DFT results

r2SCAN+rVV10 gives TiP3N6 [P21212] a magnetic moment per atom of 0.00 μ_B/atom.
r2SCAN+rVV10 predicts that Pd2NbYSe5 [P-1] has a magnetic moment per atom of 0.00 μ_B/atom.